Computed values

CrNi<sub>4</sub>Zn<sub>3</sub> (P4/mmm, no. 123) | r2SCAN meta-GGA | electrons per atom (filled shells, Cr 3d) 5.1 | band centre from the Fermi level (filled shells, Cr 3d) -2.15 eV | electrons per atom (filled shells, Ni 3d) 9.0 | band centre from the Fermi level (filled shells, Ni 3d) -1.81 eV | electrons per atom (filled shells, Zn 3d) 10 | band centre from the Fermi level (filled shells, Zn 3d) -7.42 eV
NaTl(BF4)2 (P-3) | r2SCAN meta-GGA | electrons per atom (filled shells, F 2p) 5.5 | band centre from the valence band top (filled shells, F 2p) -2.94 eV
Y<sub>3</sub>BiO<sub>7</sub> (Cmcm, no. 63) | r2SCAN meta-GGA | electrons per atom (filled shells, O 2p) 5.0 | band centre from the valence band top (filled shells, O 2p) -2.10 eV
CsRb4H5 (Immm) | r²SCAN+rVV10 | electrons per atom (filled shells, Cs 5p) 6.0 | band centre from the valence band top (filled shells, Cs 5p) -8.17 eV | electrons per atom (filled shells, Rb 4p) 6.0 | band centre from the valence band top (filled shells, Rb 4p) -10.62 eV | electrons per atom (filled shells, H 1s) 1.6 | band centre from the valence band top (filled shells, H 1s) -0.55 eV
HfFe<sub>4</sub>Zn (F-43m, no. 216) | r2SCAN meta-GGA | electrons per atom (filled shells, Hf 5d) 3.4 | band centre from the Fermi level (filled shells, Hf 5d) -2.47 eV | electrons per atom (filled shells, Fe 3d) 6.8 | band centre from the Fermi level (filled shells, Fe 3d) -2.42 eV | electrons per atom (filled shells, Zn 3d) 9.9 | band centre from the Fermi level (filled shells, Zn 3d) -7.26 eV
Zr<sub>2</sub>CuGeSi<sub>3</sub> (Cmcm, no. 63) | r2SCAN meta-GGA | electrons per atom (filled shells, Zr 4d) 3.3 | band centre from the Fermi level (filled shells, Zr 4d) -2.52 eV | electrons per atom (filled shells, Cu 3d) 9.7 | band centre from the Fermi level (filled shells, Cu 3d) -3.67 eV | electrons per atom (filled shells, Ge 4s) 1.3 | band centre from the Fermi level (filled shells, Ge 4s) -8.80 eV
LiTl3Te2S6 (C2/m) | r2SCAN meta-GGA | electrons per atom (filled shells, Tl 6s) 1.8 | band centre from the valence band top (filled shells, Tl 6s) -4.72 eV | electrons per atom (filled shells, Tl 6p) 1.0 | electrons per atom (filled shells, Te 5s) 2.0 | band centre from the valence band top (filled shells, Te 5s) -11.45 eV | electrons per atom (filled shells, Te 5p) 3.0
NbCrGa (Amm2) | r2SCAN meta-GGA | electrons per atom (filled shells, Ga 4p) 2.4 | band centre from the Fermi level (filled shells, Ga 4p) -3.60 eV
CsPt(PO<sub>4</sub>)<sub>2</sub> (R-3, no. 148) | r2SCAN meta-GGA | electrons per atom (filled shells, O 2p) 4.9 | band centre from the Fermi level (filled shells, O 2p) -3.20 eV
Ba3LaHf2O9 (P-3m1) | r2SCAN meta-GGA | electrons per atom (filled shells, Ba 5p) 5.9 | band centre from the Fermi level (filled shells, Ba 5p) -11.10 eV | electrons per atom (filled shells, La 5d) 1.4 | band centre from the Fermi level (filled shells, La 5d) -2.14 eV | electrons per atom (filled shells, La 4f) 0.3 | band centre from the Fermi level (filled shells, La 4f) -1.03 eV
La<sub>2</sub>Ag<sub>5</sub>Ga<sub>3</sub> (Ibam, no. 72) | r2SCAN meta-GGA | electrons per atom (filled shells, La 5d) 2.1 | band centre from the Fermi level (filled shells, La 5d) -2.09 eV | electrons per atom (filled shells, La 4f) 0.1 | band centre from the Fermi level (filled shells, La 4f) -1.56 eV | electrons per atom (filled shells, Ag 4d) 9.7 | band centre from the Fermi level (filled shells, Ag 4d) -5.11 eV
Ba<sub>2</sub>Au<sub>3</sub>Zn<sub>5</sub> (Ibam, no. 72) | r2SCAN meta-GGA | electrons per atom (filled shells, Ba 5p) 6.0 | band centre from the Fermi level (filled shells, Ba 5p) -13.75 eV | electrons per atom (filled shells, Au 5d) 9.8 | band centre from the Fermi level (filled shells, Au 5d) -4.77 eV | electrons per atom (filled shells, Zn 3d) 10 | band centre from the Fermi level (filled shells, Zn 3d) -7.48 eV
Ca2CuAg (Amm2) | r2SCAN meta-GGA | electrons per atom (filled shells, Cu 3d) 9.9 | band centre from the Fermi level (filled shells, Cu 3d) -2.83 eV | electrons per atom (filled shells, Ag 4d) 9.9 | band centre from the Fermi level (filled shells, Ag 4d) -5.35 eV
RbCuHfTe<sub>2</sub>S (Cmcm, no. 63) | r²SCAN+rVV10 | electrons per atom (filled shells, Rb 4p) 6.0 | band centre from the valence band top (filled shells, Rb 4p) -11.85 eV | electrons per atom (filled shells, Cu 3d) 9.7 | band centre from the valence band top (filled shells, Cu 3d) -2.68 eV | electrons per atom (filled shells, Hf 5d) 2.8 | electrons per atom (filled shells, Te 5s) 1.8
Ru<sub>2</sub>IrGa<sub>4</sub> (I4/mmm, no. 139) | r2SCAN meta-GGA | electrons per atom (filled shells, Ru 4d) 7.6 | band centre from the Fermi level (filled shells, Ru 4d) -2.35 eV | electrons per atom (filled shells, Ir 5d) 8.1 | band centre from the Fermi level (filled shells, Ir 5d) -3.20 eV | electrons per atom (filled shells, Ga 4s) 1.0 | band centre from the Fermi level (filled shells, Ga 4s) -7.63 eV
PrEr<sub>3</sub>S<sub>6</sub> (P2<sub>1</sub>/m, no. 11) | r2SCAN meta-GGA | electrons per atom (filled shells, Pr 5d) 1.8 | electrons per atom (filled shells, Er 5d) 1.8 | electrons per atom (filled shells, S 3p) 4.7 | band centre from the valence band top (filled shells, S 3p) -2.21 eV
Ba<sub>3</sub>V<sub>2</sub>N<sub>4</sub> (Imma, no. 74) | r2SCAN meta-GGA | electrons per atom (filled shells, Ba 5p) 6.0 | band centre from the Fermi level (filled shells, Ba 5p) -14.22 eV | electrons per atom (filled shells, V 3d) 3.3 | band centre from the Fermi level (filled shells, V 3d) -4.07 eV | electrons per atom (filled shells, N 2p) 4.2 | band centre from the Fermi level (filled shells, N 2p) -4.39 eV
CsKGeF<sub>6</sub> (P312, no. 149) | r2SCAN meta-GGA | electrons per atom (filled shells, Cs 5p) 6.0 | band centre from the valence band top (filled shells, Cs 5p) -4.08 eV | electrons per atom (filled shells, K 3p) 6.0 | band centre from the valence band top (filled shells, K 3p) -9.18 eV | electrons per atom (filled shells, Ge 4s) 0.5 | band centre from the valence band top (filled shells, Ge 4s) -6.09 eV
C<sub>3</sub>H<sub>5</sub>N<sub>2</sub>O<sub>4</sub>PZn (P2<sub>1</sub>/c, no. 14) | r²SCAN+rVV10 | electrons per atom (filled shells, O 2p) 5.1 | band centre from the valence band top (filled shells, O 2p) -3.39 eV | electrons per atom (filled shells, N 2p) 3.7 | band centre from the valence band top (filled shells, N 2p) -5.17 eV | electrons per atom (filled shells, H 1s) 0.6 | band centre from the valence band top (filled shells, H 1s) -6.94 eV
Sc<sub>3</sub>RhIn<sub>2</sub>AlGe<sub>2</sub> (Amm2, no. 38) | r2SCAN meta-GGA | electrons per atom (filled shells, Ge 4p) 3.2 | band centre from the Fermi level (filled shells, Ge 4p) -3.41 eV
Na<sub>3</sub>Bi<sub>2</sub>ScTe<sub>6</sub> (C2/m, no. 12) | r²SCAN+rVV10 | electrons per atom (filled shells, Bi 6s) 2.0 | band centre from the valence band top (filled shells, Bi 6s) -10.46 eV | electrons per atom (filled shells, Bi 6p) 2.5 | electrons per atom (filled shells, Sc 3d) 1.6 | band centre from the valence band top (filled shells, Sc 3d) -1.83 eV | electrons per atom (filled shells, Te 5s) 1.8
Ba2AgZn2 (Amm2) | r2SCAN meta-GGA | electrons per atom (filled shells, Ba 5p) 6.0 | band centre from the Fermi level (filled shells, Ba 5p) -14.14 eV | electrons per atom (filled shells, Ag 4d) 9.9 | band centre from the Fermi level (filled shells, Ag 4d) -5.12 eV | electrons per atom (filled shells, Zn 3d) 10 | band centre from the Fermi level (filled shells, Zn 3d) -7.34 eV
YZr<sub>3</sub>Ir<sub>2</sub> (Pmc2<sub>1</sub>, no. 26) | r2SCAN meta-GGA | electrons per atom (filled shells, Y 4d) 2.1 | band centre from the Fermi level (filled shells, Y 4d) -2.13 eV | electrons per atom (filled shells, Zr 4d) 3.0 | band centre from the Fermi level (filled shells, Zr 4d) -2.24 eV | electrons per atom (filled shells, Ir 5d) 7.9 | band centre from the Fermi level (filled shells, Ir 5d) -3.14 eV
RhPdAuSn (F-43m, no. 216) | r2SCAN meta-GGA | electrons per atom (filled shells, Sn 5s) 1.4 | band centre from the Fermi level (filled shells, Sn 5s) -8.40 eV | electrons per atom (filled shells, Sn 5p) 2.6 | band centre from the Fermi level (filled shells, Sn 5p) -4.28 eV